Formula, Symmetry, Method, Result
Sc2Co3Al, P63/mmc, r²SCAN, wavelength (dip in reflectance) 580 nm; reflectance (dip in reflectance) 56 %
NbRu6Al5, Cmmm, r²SCAN, plasma frequency 4.52 eV; rms Fermi velocity 3.95 ×10⁵ m/s; resistivity times mean free path 11.0 ×10⁻¹⁶ Ω m²; lowest plasma frequency 4.18 eV; highest plasma frequency 4.82 eV; resistivity times mean free path along best axis 10.4 ×10⁻¹⁶ Ω m²
La2Rh4Zn3, Cmce, r²SCAN, states at the Fermi level per eV per atom of its element (La 5d) 0.40; states at the Fermi level per eV per atom of its element (La 4f) 0.045; states at the Fermi level per eV per atom of its element (Rh 4d) 0.39; states at the Fermi level per eV per atom of its element (Zn 3d) 0.010
Ti4Sn2C, I4/mmm, r²SCAN, reflectance (450 nm) 48 %; reflectance (550 nm) 44 %; reflectance (633 nm) 45 %; reflectance (650 nm) 45 %